Calculated properties

Formula & Symmetry & Functional & Result \\
\hline
Sb2TeI & R-3m & r²SCAN+rVV10 & 5s orbital population per Sb atom (occupied states) 1.9; Sb 5s-band center vs. VBM (occupied states) -9.10 eV; 5p orbital population per Sb atom (occupied states) 2.9; 5s orbital population per Te atom (occupied states) 1.9; Te 5s-band center vs. VBM (occupied states) -11.81 eV; 5p orbital population per Te atom (occupied states) 4.2 \\
FeTaNbO6 & P42nm & r²SCAN+U & 2p orbital population per O atom (occupied states) 4.9; O 2p-band center vs. VBM (occupied states) -3.97 eV \\
monoclinic La4Ag2C & C2/m & r2SCAN & 2p orbital population per C atom (occupied states) 3.1; occupied C 2p band centre relative to E_F -1.75 eV \\
tetragonal Ba2MgGa4Sn3 & P-4m2 & r2SCAN & 5p orbital population per Ba atom (occupied states) 6.0; occupied Ba 5p band centre relative to E_F -14.32 eV; 4s orbital population per Ga atom (occupied states) 1.4; occupied Ga 4s band centre relative to E_F -6.24 eV; 4p orbital population per Ga atom (occupied states) 2.5; occupied Ga 4p band centre relative to E_F -3.04 eV \\
hexagonal HfTa2AlC2 & P63/mmc & r2SCAN & 5d orbital population per Hf atom (occupied states) 2.9; 5d orbital population per Ta atom (occupied states) 3.9; occupied Ta 5d band centre relative to E_F -3.29 eV; 3p orbital population per Al atom (occupied states) 2.2; occupied Al 3p band centre relative to E_F -3.22 eV; 2p orbital population per C atom (occupied states) 3.3 \\
tetragonal Ta2Ru5ZnB2 & P4/mbm & r2SCAN & 2p orbital population per B atom (occupied states) 2.5; occupied B 2p band centre relative to E_F -4.49 eV \\
YAgMo2O8 & I-4m2 & r2SCAN & 4d orbital population per Ag atom (occupied states) 9.9; Ag 4d-band center vs. VBM (occupied states) -1.23 eV; 4d orbital population per Y atom (occupied states) 1.1; Y 4d-band center vs. VBM (occupied states) -4.45 eV; 4d orbital population per Mo atom (occupied states) 3.4; Mo 4d-band center vs. VBM (occupied states) -5.40 eV \\
orthorhombic K2CaCdBi2 & Ibam & r²SCAN+rVV10 & 6p orbital population per Bi atom (occupied states) 4.7; Bi 6p-band center vs. VBM (occupied states) -1.02 eV \\
tetragonal MgAg12Al3 & P4/mmm & r2SCAN & 4d orbital population per Ag atom (occupied states) 9.8; occupied Ag 4d band centre relative to E_F -5.23 eV; 3p orbital population per Al atom (occupied states) 2.6; occupied Al 3p band centre relative to E_F -3.46 eV \\
monoclinic C14H20N2O2 & P21 & r²SCAN+rVV10 & 2p orbital population per C atom (occupied states) 2.8; C 2p-band center vs. VBM (occupied states) -5.50 eV; 1s orbital population per H atom (occupied states) 0.7; H 1s-band center vs. VBM (occupied states) -5.77 eV; 2p orbital population per O atom (occupied states) 4.7; O 2p-band center vs. VBM (occupied states) -3.96 eV \\
monoclinic C8H7BrN2 & P21/c & r²SCAN+rVV10 & 2p orbital population per C atom (occupied states) 2.7; C 2p-band center vs. VBM (occupied states) -5.22 eV; 1s orbital population per H atom (occupied states) 0.7; H 1s-band center vs. VBM (occupied states) -5.92 eV; 2p orbital population per N atom (occupied states) 3.4; N 2p-band center vs. VBM (occupied states) -4.84 eV \\
hexagonal DyCuAl & P-62m & r2SCAN & 5d orbital population per Dy atom (occupied states) 2.3; occupied Dy 5d band centre relative to E_F -2.18 eV; 3d orbital population per Cu atom (occupied states) 9.7; occupied Cu 3d band centre relative to E_F -3.51 eV; 3p orbital population per Al atom (occupied states) 2.5; occupied Al 3p band centre relative to E_F -2.54 eV \\
tetragonal Sc2NbGe2 & P4/mbm & r2SCAN & 3d orbital population per Sc atom (occupied states) 1.9; occupied Sc 3d band centre relative to E_F -1.74 eV; 4d orbital population per Nb atom (occupied states) 4.3; occupied Nb 4d band centre relative to E_F -1.55 eV; 4s orbital population per Ge atom (occupied states) 1.3; occupied Ge 4s band centre relative to E_F -8.80 eV \\
orthorhombic Tl2CuHgBr5 & Cmc21 & r²SCAN+rVV10 & 6s orbital population per Tl atom (occupied states) 2.0; Tl 6s-band center vs. VBM (occupied states) -4.53 eV; 6p orbital population per Tl atom (occupied states) 0.9; 3d orbital population per Cu atom (occupied states) 9.8; Cu 3d-band center vs. VBM (occupied states) -0.80 eV; 5d orbital population per Hg atom (occupied states) 10 \\
Sc5Co2Cu & I4/mcm & r2SCAN & 3d orbital population per Sc atom (occupied states) 1.9; occupied Sc 3d band centre relative to E_F -1.62 eV; 3d orbital population per Co atom (occupied states) 8.0; occupied Co 3d band centre relative to E_F -1.73 eV; 3d orbital population per Cu atom (occupied states) 9.7; occupied Cu 3d band centre relative to E_F -3.20 eV \\
In5Sn & C2/m & r2SCAN & 5p orbital population per Sn atom (occupied states) 2.4; occupied Sn 5p band centre relative to E_F -2.92 eV \\
tetragonal CaAu2Al2 & P4/nmm & r2SCAN & 5d orbital population per Au atom (occupied states) 9.6; occupied Au 5d band centre relative to E_F -5.49 eV; 3p orbital population per Al atom (occupied states) 2.6; occupied Al 3p band centre relative to E_F -3.19 eV \\
tetragonal Hf3Pd12Al & P4/mmm & r2SCAN & 5d orbital population per Hf atom (occupied states) 2.7; occupied Hf 5d band centre relative to E_F -3.37 eV; 4d orbital population per Pd atom (occupied states) 9.3; occupied Pd 4d band centre relative to E_F -3.25 eV; 3p orbital population per Al atom (occupied states) 1.9; occupied Al 3p band centre relative to E_F -4.00 eV \\
orthorhombic BaPd5Sb2 & Immm & r2SCAN & 5p orbital population per Ba atom (occupied states) 6.0; occupied Ba 5p band centre relative to E_F -13.50 eV; 4d orbital population per Pd atom (occupied states) 9.4; occupied Pd 4d band centre relative to E_F -2.84 eV; 5s orbital population per Sb atom (occupied states) 1.6; occupied Sb 5s band centre relative to E_F -10.01 eV \\
hexagonal TiTa3Se6 & P6322 & r2SCAN & 3d orbital population per Ti atom (occupied states) 2.8; occupied Ti 3d band centre relative to E_F -2.49 eV; 5d orbital population per Ta atom (occupied states) 4.1; occupied Ta 5d band centre relative to E_F -3.21 eV; 4p orbital population per Se atom (occupied states) 4.4; occupied Se 4p band centre relative to E_F -4.32 eV \\
orthorhombic HfCoNiCu & Pmmm & r2SCAN & 5d orbital population per Hf atom (occupied states) 3.3; occupied Hf 5d band centre relative to E_F -3.68 eV; 3d orbital population per Co atom (occupied states) 8.0; occupied Co 3d band centre relative to E_F -2.08 eV; 3d orbital population per Ni atom (occupied states) 8.9; occupied Ni 3d band centre relative to E_F -2.66 eV \\
triclinic C10H10O4S2 & P-1 & r²SCAN+rVV10 & 3p orbital population per S atom (occupied states) 3.9; S 3p-band center vs. VBM (occupied states) -3.39 eV \\
tetragonal Cs2Sr2BiP & P4mm & r²SCAN+rVV10 & 3p orbital population per P atom (occupied states) 4.9; P 3p-band center vs. VBM (occupied states) -0.65 eV \\
rhombohedral Cs3La3PuTe8 & R-3m & r²SCAN+rVV10 & 5p orbital population per Cs atom (occupied states) 6.0; Cs 5p-band center vs. VBM (occupied states) -8.21 eV; 5d orbital population per La atom (occupied states) 1.8; 4f orbital population per La atom (occupied states) 0.2; La 4f-band center vs. VBM (occupied states) -0.66 eV; 6d orbital population per Pu atom (occupied states) 2.4 \\
monoclinic Ga2VBr8 & C2/m & r²SCAN+U+rVV10 & 4s orbital population per Ga atom (occupied states) 1.0; Ga 4s-band center vs. VBM (occupied states) -8.15 eV; 4p orbital population per Ga atom (occupied states) 1.6; 3d orbital population per V atom (occupied states) 3.6; V 3d-band center vs. VBM (occupied states) -0.78 eV; 4p orbital population per Br atom (occupied states) 5.3 \\
tetragonal Y2MgPt3Ga4 & P-4m2 & r2SCAN & 4d orbital population per Y atom (occupied states) 2.0; occupied Y 4d band centre relative to E_F -2.50 eV; 5d orbital population per Pt atom (occupied states) 9.0; occupied Pt 5d band centre relative to E_F -3.71 eV; 4s orbital population per Ga atom (occupied states) 1.2; occupied Ga 4s band centre relative to E_F -6.97 eV \\
orthorhombic PbInI2Cl & Cmcm & r²SCAN+rVV10 & 6s orbital population per Pb atom (occupied states) 2.0; Pb 6s-band center vs. VBM (occupied states) -7.11 eV; 6p orbital population per Pb atom (occupied states) 1.5; 5s orbital population per In atom (occupied states) 2.0; In 5s-band center vs. VBM (occupied states) -2.41 eV; 5p orbital population per In atom (occupied states) 0.9 \\
tetragonal Ac3Ta2N5S2 & I4/mmm & r2SCAN & 6d orbital population per Ac atom (occupied states) 1.3; Ac 6d-band center vs. VBM (occupied states) -3.12 eV; 5f orbital population per Ac atom (occupied states) 0.4; Ac 5f-band center vs. VBM (occupied states) -2.53 eV; 5d orbital population per Ta atom (occupied states) 2.6; Ta 5d-band center vs. VBM (occupied states) -3.93 eV \\
orthorhombic LaIn2S4 & Cmcm & r2SCAN & 5d orbital population per La atom (occupied states) 1.7; 4f orbital population per La atom (occupied states) 0.2; occupied La 4f band centre relative to E_F -3.25 eV; 5s orbital population per In atom (occupied states) 1.1; occupied In 5s band centre relative to E_F -6.06 eV; 5p orbital population per In atom (occupied states) 1.4 \\
CuPdTe2 & C2/m & r2SCAN & 3d orbital population per Cu atom (occupied states) 9.7; occupied Cu 3d band centre relative to E_F -2.97 eV; 4d orbital population per Pd atom (occupied states) 9.3; occupied Pd 4d band centre relative to E_F -3.11 eV; 5s orbital population per Te atom (occupied states) 1.9; occupied Te 5s band centre relative to E_F -11.62 eV \\
tetragonal PrNpO2I2 & P4mm & r²SCAN+rVV10 & 2p orbital population per O atom (occupied states) 4.8; O 2p-band center vs. VBM (occupied states) -4.84 eV; 5p orbital population per I atom (occupied states) 5.3; I 5p-band center vs. VBM (occupied states) -3.66 eV \\
monoclinic Cu2CdI3Br & Cm & r²SCAN+rVV10 & 3d orbital population per Cu atom (occupied states) 9.9; Cu 3d-band center vs. VBM (occupied states) -1.18 eV; 4d orbital population per Cd atom (occupied states) 10; Cd 4d-band center vs. VBM (occupied states) -9.03 eV; 5p orbital population per I atom (occupied states) 5.5; I 5p-band center vs. VBM (occupied states) -3.20 eV \\